DFT results

Within hybrid DFT (HSE06), ZnMnTi(PO₄)₃ [#9] is found to have a computed Eg of 2.81 eV.

Within r2SCAN+rVV10, Y₄SbSe₂ [#63] is found to have an optical reflectivity R at 450 nm of 30 %, an optical reflectivity R at 550 nm of 38 %, an optical reflectivity R at 633 nm of 45 % and an optical reflectivity R at 650 nm of 46 %.

Sc₂TiPt₃ [#71] was studied in DFT (r2SCAN), where its computed Eg equals 0.00 eV.

Within DFT (r2SCAN), Eu₂Sc₂Sn₂O [#139] is found to have a number of electrons in occupied 5s states per Sn atom of 1.3, a DOS-weighted average of E − EF over occupied Sn 5s states of -7.53 eV, a number of electrons in occupied 5p states per Sn atom of 3.2, a DOS-weighted average of E − EF over occupied Sn 5p states of -2.00 eV, a number of electrons in occupied 2p states per O atom of 5.0 and a DOS-weighted average of E − EF over occupied O 2p states of -5.85 eV.

Cu3Ga [Pm-3m] was studied in DFT (r2SCAN), where its real permittivity ε′ at 633 nm equals -9.3 and its absorptive part ε2 of the complex permittivity for 633 nm light equals 12.

La3RhPd2In3 [P-62m] was studied in DFT (r2SCAN), where its modulus of rigidity (G) equals 22.9 GPa, its modulus of elasticity equals 62.9 GPa, its lateral contraction ratio ν equals 0.37, its calculated density equals 8.30 g/cc, its hydrostatic bulk modulus equals 82.4 GPa and its universal anisotropic index equals 1.5.

Li₄AgNp₃Se₈ [#166] was studied in DFT (r2SCAN), where its saturation magnetization equals 0.31 T and its spin polarization P at the Fermi energy equals 100 %.

Within r2SCAN+rVV10, TiSeS [#11] is found to have an average volume per atom of 20.8 Å^3/atom.

MgZrRhAl [#216] was studied in DFT (r2SCAN), where its effective mass of electrons equals 0.87 m₀.

Cs₂Pb₂TeS₂ [#12] was studied in DFT (r2SCAN), where its electronic band gap at the r2SCAN level without SOC equals 1.29 eV.

Ba₂Mg₄AlGe₃ [#115] was studied in DFT (r2SCAN), where its Bader volume averaged over Ba sites equals 28.5 Å3, its Bader volume averaged over Mg sites equals 7.9 Å3, its Bader volume averaged over Al sites equals 34.3 Å3 and its Bader volume averaged over Ge sites equals 42.9 Å3.

The 119Sn Mössbauer spectrum of NaInSnBr₄ [#11] was studied in r2SCAN+rVV10, where its isomer shift (IS) at the Sn site relative to CaSnO₃ or SnO₂ equals 3.79 mm/s, its Mössbauer quadrupole splitting of tin equals 0.99 mm/s, its principal EFG component Vzz at the Sn site equals -11.9 ×10²¹ V/m² and its asymmetry parameter of the electric field gradient at Sn equals 0.19.